Calculated properties

Q: What does r²SCAN+SOC give for NpBiNa2O6 (P2_1/c, monoclinic)?
A: The valence-band spin splitting Δ_v is 0.00 meV, the valence-band spin-splitting coefficient α is 0.00 eV Å, the spin splitting Δ_CB is 0.00 meV and the spin-splitting coefficient α_CB is 0.00 eV Å.

Q: What does r²SCAN+SOC give for TlHCO2 (Pnna)?
A: The valence-band spin splitting Δ_v is 0.00 meV, the valence-band spin-splitting coefficient α is 0.00 eV Å, the spin splitting Δ_CB is 0.00 meV and the spin-splitting coefficient α_CB is 0.00 eV Å.